First-principles data

Q: What does DD-PBE0 on HSE06 geometries give for an O_i center in alpha-quartz SiO2 in P3_221 (charge -1, spin 1/2, about C1 symmetry, nucleus: Si with 5 O at 1.64 to 1.80 Å, 1.7 Å from the atom with the most spin) (remark: the isotropic part lacks core polarization)?
A: The ²⁹Si isotropic hyperfine coupling constant is 63.2 MHz and the axial spin-dipolar term b of the ²⁹Si A-tensor (A∥ = a_iso + 2b) is -2.03 MHz.

Task: estimate the DD-PBE0 on HSE06 geometries result for C on Si's site next to a vacancy of Si in diamond cubic Si in Fd-3m (charge +1, spin 1/2, about C3v symmetry, nucleus: Si with 4 Si at 2.35 to 2.36 Å, 4.06 Å from the atom with the most spin, mean of 3 alike) (remark: sensitive to the k-mesh; the isotropic part lacks core polarization).
Answer: ²⁹Si isotropic hyperfine coupling constant 3.60 MHz and axial spin-dipolar term b of the ²⁹Si A-tensor (A∥ = a_iso + 2b) -0.66 MHz

Task: estimate the hybrid DFT (HSE06) result for Ge on Si's site in Si2N2O in Cmc21 (charge -1, spin 1/2, about C1 symmetry, nucleus: Si with 1 O at 1.61 Å and 3 N at 1.73 to 1.75 Å, 2.99 Å from the atom with the most spin) (remark: this charge is never the stable one; the isotropic part lacks core polarization).
Answer: ²⁹Si isotropic hyperfine coupling constant 11.2 MHz and axial spin-dipolar term b of the ²⁹Si A-tensor (A∥ = a_iso + 2b) -0.98 MHz

Q: What does PBEsol on HSE06 geometries give for a V_Si center in 4H-SiC (4H polytype, charge -1, spin 3/2, on the hexagonal site of Si, about C3v symmetry, nucleus: Si with 4 C at 1.84 to 1.90 Å, 1.84 Å from the atom with the most spin, mean of 3 alike) (remark: the isotropic part lacks core polarization)?
A: The ²⁹Si isotropic hyperfine coupling constant is 5.99 MHz and the axial spin-dipolar term b of the ²⁹Si A-tensor (A∥ = a_iso + 2b) is -0.13 MHz.

Q: What does hybrid DFT (HSE06) give for a N_Si center in β-Si3N4 (charge 0, spin 1/2, about C1 symmetry, nucleus: Si with 4 N at 1.71 to 1.85 Å, 2.99 Å from the atom with the most spin) (remark: the isotropic part lacks core polarization)?
A: The ²⁹Si isotropic hyperfine coupling constant is -13.2 MHz and the axial spin-dipolar term b of the ²⁹Si A-tensor (A∥ = a_iso + 2b) is -1.77 MHz.

Q: What does DD-PBE0 on HSE06 geometries give for the V_Hf-Si_Hf complex in monoclinic HfO2 (charge -3, spin 1/2, about C1 symmetry, nucleus: Si with 4 O at 1.58 to 1.72 Å and 1 Hf at 2.84 Å, part of the defect, 3.41 Å from the atom with the most spin) (remark: the isotropic part lacks core polarization)?
A: The ²⁹Si isotropic hyperfine coupling constant is 0.43 MHz and the axial spin-dipolar term b of the ²⁹Si A-tensor (A∥ = a_iso + 2b) is -0.37 MHz.